Calculated properties

hydroxylated m-ZrO₂(1̄11), bridging OH coverage 4.5 nm⁻², reaction Ru(acac)2(CO)2 → Ru(acac)(CO)2* + acac* (Ru(acac)2(CO)2 = bis(acetylacetonato)dicarbonylruthenium), in-plane cell area 1.33 nm², pressure of the gas 10 Pa
functional: transition-state theory on r2SCAN+rVV10
remark: this method missed its lab check on sticking probabilities; a higher saddle may lie on the way; crowded by its periodic images; includes a rearrangement of the surface; the adsorbed molecule has a nearly broken bond; the product can fall back, so it assumes a further step that takes 1 s
log10(net TOF / s⁻¹) at 150 °C, without competing reactions: -3.0
log10(net TOF / s⁻¹) at 250 °C, without competing reactions: 0.2
log10(net TOF / s⁻¹) at 350 °C, without competing reactions: -0.1
log10(net TOF / s⁻¹) at 450 °C, without competing reactions: -2.4

bare copper(111), reaction [C6H6N]* + Ta(NtBu)(NMe2)3 → NMe2* + [C6H6N]Ta(NtBu)(NMe2)2 (Ta(NtBu)(NMe2)3 = (tert-butylimido)tris(dimethylamido)tantalum) at a full inhibitor layer of aniline (bound by aniline → C6H6N* + ½ H2; 5.4 per nm²), less one molecule per cell,, 1.48 nm² periodic slab model
functional: optB88-vdW//r2SCAN+rVV10
remark: not checked against measurements; a surface atom is drawn up, over an unknown barrier
ΔE_rxn (separated reactants → adsorbed products): 0.13 eV
ΔE_rxn (separated reactants → separated products): 1.79 eV

amorphous SiO₂ with 4.1 OH/nm², reaction O-H* + Mo(NMe2)4 → O-Mo(NMe2)3* + HNMe2 (Mo(NMe2)4 = tetrakis(dimethylamido)molybdenum) at a full inhibitor layer of bis(dimethylamino)dimethylsilane (bound by SiMe2(NMe2)2 + H* → SiC4H12N* + C2H7N; 2.1 per nm²), 1.45 nm² periodic slab model
functional: r2SCAN+rVV10
remark: not checked against measurements; one patch of a glass that a learned potential made; the slab has a lower form
ΔE_rxn (separated reactants → adsorbed products): -0.26 eV
ΔE_rxn (separated reactants → separated products): 0.27 eV

amorphous HfO₂ with 6.7 OH/nm², reaction HfCl4 → HfCl3* + Cl* at a full inhibitor layer of imidazole (bound by imidazole + OH* → C3H3N2* + H2O; 3.3 per nm²), 1.19 nm² periodic slab model
functional: optB88-vdW//r2SCAN+rVV10
remark: not checked against measurements; from a constrained structure, not a true saddle; one patch of a glass that a learned potential made
TS energy relative to separated reactants: -1.45 eV
activation barrier relative to the adsorbed state: 0.75 eV
ΔETS, inhibited minus uninhibited surface, each at its best site: 0.55 eV

bare ruthenium(0001), reaction Ru(acac)2(CO)2 → Ru(acac)2(CO)* + CO* (Ru(acac)2(CO)2 = bis(acetylacetonato)dicarbonylruthenium) at a full inhibitor layer of acetylacetone (enol) (bound by Hacac → C5H7O2* + ½ H2; 2.5 per nm²), less one molecule per cell,, in-plane cell area 1.57 nm², pressure of the gas 10 Pa
functional: transition-state theory on r2SCAN+rVV10
remark: not checked against measurements; with estimated vibrations
Arrhenius activation energy of the reaction from the adsorbed state at 250 °C: 0.46 eV
lg(A/s⁻¹) for the forward reaction of the adsorbed reactant, T = 250 °C: 13.1
common logarithm of the forward reaction rate coefficient (per second, from the adsorbed state) at 250 °C: 8.7
log10(k_−1/s⁻¹) for the reverse step at 250 °C: 11.0
log10 of the forward turnover frequency in s⁻¹ at 250 °C, neglecting the reverse reaction: 4.1

amorphous Al2O3 with 7.2 F per nm², bis(ethylcyclopentadienyl)ruthenium adsorbed on a full inhibitor layer of aniline (bound by aniline → aniline*; 0.9 per nm²), 1.11 nm² cell
functional: transition-state theory on r2SCAN+rVV10
remark: not checked against measurements; one patch of a glass that a learned potential made; the slab has a lower form; with estimated vibrations
Ea(molecular desorption, 250 °C) in the Arrhenius rate law: 0.78 eV
log10 of the prefactor of molecular desorption in s⁻¹ at 250 °C: 18.2
common logarithm of k_des in s⁻¹ for the molecularly adsorbed species leaving intact at 150 °C: 8.9
common logarithm of k_des in s⁻¹ for the molecularly adsorbed species leaving intact at 250 °C: 10.7
common logarithm of k_des in s⁻¹ for the molecularly adsorbed species leaving intact at 350 °C: 11.9

W native oxide, modeled as a-WO₃ with 4.1 OH/nm², reaction O-H* + MoCl5 → O-MoCl4* + HCl at a full inhibitor layer of acetic acid (bound by AcOH + OH* → C2H3O2* + H2O; 3.4 per nm²), less one molecule per cell,, 1.46 nm² periodic slab model
functional: HSE06-D3(BJ)//r2SCAN+rVV10
remark: not checked against measurements; a product has no bond to the surface, and might desorb; its electronic state is in doubt; may be too low, as electrons probably enter the slab's coarsely sampled conduction band; one patch of a glass that a learned potential made
ΔE_rxn (separated reactants → separated products): 0.41 eV

Si(100)-(2×1) with one Si–NH₂ and one Si–H per dimer and all Si–NH₂ sites along the same edge of the row, reaction MoCl5 → MoCl5* (in which the surface's Si-Si bond parts), 1.18 nm² periodic slab model
functional: r2SCAN+rVV10
remark: this method missed its lab check on barriers; includes a rearrangement of the surface; the adsorbed molecule has a nearly broken bond
activation barrier relative to the adsorbed state: 1.76 eV

pristine TiN(100), reaction Mo(cht)(CO)3 → C10H7MoO3* + H* (by C-H scission, on the surface's metal atoms; Mo(cht)(CO)3 = tricarbonyl(cycloheptatriene)molybdenum) at a full inhibitor layer of acetylacetone (enol) (bound by Hacac → C5H7O2* + ½ H2; 3.4 per nm²), in-plane cell area 1.78 nm², pressure of the gas 10 Pa
functional: transition-state theory on rev-vdW-DF2//r2SCAN+rVV10
remark: not checked against measurements; from a constrained structure, not a true saddle; its electronic state is in doubt; with estimated vibrations
common logarithm of the forward reaction rate coefficient (per second, from the adsorbed state) at 250 °C: -37.0

bare molybdenum(110), reaction [C6H13S]* + MoCl5 → Cl* + [C6H13S]MoCl4* at a full inhibitor layer of hexanethiol (bound by HexSH → C6H13S* + ½ H2; 5.9 per nm²), 1.54 nm² periodic slab model
functional: r2SCAN+rVV10
remark: not checked against measurements; the top may be a constrained point on the way into the layer
TS energy relative to separated reactants: 0.67 eV

disordered RuO₂ layer on Ru(0001), with 3.8 OH per nm² (a model of ruthenium's native oxide), tetrakis(dimethylamido)molybdenum adsorbed, 1.57 nm² periodic slab model
functional: rev-vdW-DF2//r2SCAN+rVV10
remark: not checked against measurements; includes a change of the surface's moments; includes a rearrangement of the surface; its electronic state is in doubt; one patch of a glass that a learned potential made
molecular ΔE_ads (negative for binding): -3.18 eV

wurtzite ZnO(0001) surface hydroxylated with 5.6 OH/nm² at bridging sites, reaction [C6H6N]* + MoCl5 → Cl* + [C6H6N]MoCl4 at a full inhibitor layer of aniline (bound by aniline + OH* → C6H6N* + H2O; 4.9 per nm²), less one molecule per cell,, in-plane cell area 1.44 nm², pressure of the gas 10 Pa
functional: transition-state theory on HSE06-D3(BJ)//r2SCAN+rVV10
remark: not checked against measurements; in the adsorbed product the ligand only bridges to the surface; its electronic state is in doubt; other bonds change too; the polar slab has an unscreened field; the reference layer relaxed to a lower form; with estimated vibrations
Ea,des of the gaseous product at 400 °C (Arrhenius): 1.72 eV
400 °C desorption rate constant of the gaseous product, as log10(k/s⁻¹): 6.0

clean C54-TiSi₂(001), reaction Hf(NMe2)4 → C8H23HfN4* + H* (by C-H scission; Hf(NMe2)4 = tetrakis(dimethylamido)hafnium) at a full inhibitor layer of 3-hexyne (bound by hexyne → C6H9* + H*; 2.6 per nm²), in-plane cell area 1.57 nm², pressure of the gas 10 Pa
functional: transition-state theory on optB88-vdW//r2SCAN+rVV10
remark: not checked against measurements; the slab has a lower form; with estimated vibrations
common logarithm of the forward reaction rate coefficient (per second, from the adsorbed state) at 250 °C: -6.0
base-10 logarithm of the reactive sticking coefficient, 250 °C: -18.2

bare tungsten(110), (diisopropylamino)silane adsorbed on a full inhibitor layer of aniline (bound by aniline → C6H6N* + ½ H2; 2.7 per nm²), less one molecule per cell,, 1.48 nm² periodic slab model
functional: transition-state theory on r2SCAN+rVV10
remark: not checked against measurements; with estimated vibrations
Ea(molecular desorption, 250 °C) in the Arrhenius rate law: 3.87 eV
log10 of the prefactor of molecular desorption in s⁻¹ at 250 °C: 18.7
common logarithm of k_des in s⁻¹ for the molecularly adsorbed species leaving intact at 150 °C: -27.4
common logarithm of k_des in s⁻¹ for the molecularly adsorbed species leaving intact at 250 °C: -18.5
common logarithm of k_des in s⁻¹ for the molecularly adsorbed species leaving intact at 350 °C: -12.6

distorted bare cubic TaN(100) surface, HfCl4 adsorbed on a full inhibitor layer of ethanol (bound by EtOH → C2H5O* + ½ H2; 7.8 per nm²), less one molecule per cell,, in-plane cell area 1.54 nm², pressure of the gas 10 Pa
functional: transition-state theory on optB88-vdW//r2SCAN+rVV10
remark: not checked against measurements; its electronic state is in doubt; the adsorbed precursor has a lower state, perhaps behind a barrier; the ideal slab's distortion is peculiar to this cell; with estimated vibrations
log10 θeq of the intact molecule at 250 °C, neglecting reactions: -8.7

amorphous MoO₃ slab with a surface OH density of 4.1 per nm², modeling the native oxide on molybdenum, reaction Mo(PhEt)2 → Mo(PhEt)* + PhEt (Mo(PhEt)2 = bis(ethylbenzene)molybdenum), in-plane cell area 1.46 nm², pressure of the gas 10 Pa
functional: transition-state theory on rev-vdW-DF2//r2SCAN+rVV10
remark: this method missed its lab check on sticking probabilities; a lower path may exist; an upper limit; from a constrained structure, not a true saddle; one patch of a glass that a learned potential made; the final products' energy is unknown; the product isn't quite the equation's; with estimated vibrations
log10(net TOF / s⁻¹) at 150 °C, without competing reactions: 2.1
log10(net TOF / s⁻¹) at 250 °C, without competing reactions: 3.8
log10(net TOF / s⁻¹) at 350 °C, without competing reactions: 4.1
log10(net TOF / s⁻¹) at 450 °C, without competing reactions: 4.0

amorphous Si3N4 with 4.3 NH2 and 4.3 NH per nm², carrying the product of Ru(PhEt)(Et-chd) → Ru(PhEt)* + Et-chd, reaction Ru(PhEt)* + H2 → Ru(PhEt)(H2) (which leaves the surface, with the co-reactant's H-H bond parted), 1.16 nm² periodic slab model
functional: HSE06-D3(BJ)//r2SCAN+rVV10
remark: not checked against measurements; a higher saddle may lie on the way; a lower path may exist; a spin crossing wasn't calculated; includes a rearrangement of the surface; its edge-sharing tetrahedra may be unusually reactive; its electronic state is in doubt; one patch of a glass that a learned potential made; the precursor's own reaction is doubtful; the reference surface relaxed to a lower form; the slab has a lower form; the surface rearranged as it relaxed
activation barrier relative to the adsorbed state: 0.58 eV

pristine Si–Co–Si trilayer-terminated CoSi₂(111), reaction MoCl5 → MoCl4* + Cl* at a full inhibitor layer of (dimethylamino)trimethylsilane (bound by SiMe3(NMe2) → SiC5H14N* + H*; 2.7 per nm²), less one molecule per cell,, in-plane cell area 1.10 nm², pressure of the gas 10 Pa
functional: transition-state theory on r2SCAN+rVV10
remark: not checked against measurements; from a constrained structure, not a true saddle; with estimated vibrations
log10(k_−1/s⁻¹) for the reverse step at 400 °C: 11.6

Co native oxide surface model: wurtzite CoO(0001), 5.7 OH/nm², all bridging, reaction O-H* + MoO2Cl2 → O-MoO2Cl* + HCl at a full inhibitor layer of butylphosphonic acid (bound by BuPO3H2 → PC4H10O3* + H*; 2.8 per nm²), 1.40 nm² periodic slab model
functional: HSE06-D3(BJ)//r2SCAN+rVV10
remark: not checked against measurements; an unconfirmed saddle; its electronic state is in doubt
TS energy relative to separated reactants: 0.21 eV
activation barrier relative to the adsorbed state: 1.49 eV
ΔETS, inhibited minus uninhibited surface, each at its best site: 1.74 eV

Si₀.₅Ge₀.₅(100)-(2×1) slab with one H adsorbed on each atom of the surface dimers, reaction Ge-H* + MoOCl4 → Ge-MoOCl3* + HCl, 1.22 nm² periodic slab model
functional: r2SCAN+rVV10
remark: not checked against measurements; one random arrangement of the alloy
ΔE_rxn (separated reactants → adsorbed products): -0.59 eV
ΔE_rxn (separated reactants → separated products): -0.34 eV
reaction energy for desorption of the gaseous product: 0.25 eV